Compound & Functional & Remark & Result \\
\hline
largely disordered HfNi on amorphous ZrO2 with 4.5 O/nm² between them & r2SCAN meta-GGA & a learned potential made the glass; this method failed its lab check & effective work function (EWF) 3.568 eV \\
bilayer FeGa2S4 & r2SCAN+rVV10 & - & layer-breathing force constant per unit area (K_z) 46.8 GPa/nm; interlayer shear force constant per unit area 12.0 GPa/nm; vertical gap between the layers' outermost atomic centres 3.187 Å \\
Mo3Ta on amorphous HfSiO4 & r2SCAN with HSE06 band edges & a learned potential made the glass; doubtful & barrier height Φ_Bp 4.562 eV \\
β-W(110)/Ca3SnO(110) & r2SCAN+rVV10 & - & shortest distance across the interface 2.18 Å; interface dipole 2.72 eV \\
chromium(110) on top of ferroelectric orthorhombic hafnium oxide (110) & r2SCAN+rVV10 with HSE06 band edges & this method failed a lab check: a barrier's change between two metals on one substrate & barrier height Φ_Bn 1.59 eV; barrier height Φ_Bp 4.45 eV \\
Ta3Al gate electrode on a-Al2O3 & r2SCAN with HSE06 band edges & a learned potential made the glass; doubtful & barrier height Φ_Bp 4.639 eV \\
strontium oxide (001) (rock salt type) with an iridium(111) overlayer & r2SCAN+rVV10 & - & interface distance d_int 2.47 Å \\
Ga0.5In0.5As/Al0.0625Ga0.9375As0.5625Sb0.4375 heterojunction grown on InP(001) & HSE06 + spin-orbit coupling & - & CBM of Al0.0625Ga0.9375As0.5625Sb0.4375 relative to Ga0.5In0.5As 0.440 eV; VBM of Ga0.5In0.5As relative to Al0.0625Ga0.9375As0.5625Sb0.4375 -0.328 eV; calculated band gap E_g of Ga0.5In0.5As 0.652 eV; calculated band gap E_g of Al0.0625Ga0.9375As0.5625Sb0.4375 0.764 eV \\